{"formula": "monolayer of WS2", "case": "one impact of a neutral 5 eV Cl atom, incident along the normal, on a line that passes 0.49 Å from S at the top and 1.42 Å from W 1.6 Å below the top, slab at 0 K", "xc": "RPBE molecular dynamics", "remark": "not checked against measurements; one trajectory, not a mean", "kinetic energy of the reflected Cl [eV]": 1.33, "share of its energy that the reflected Cl keeps [%]": 26.7}